Simulation summary

K₃Y(BO₃)₂ in #58 by r2SCAN -> bulk modulus 77 GPa
TlHgBr2F in P21/m by r²SCAN+rVV10 -> NN Hg–F separation 2.29 Å, NN Tl–F separation 2.61 Å, NN Hg–Br separation 2.69 Å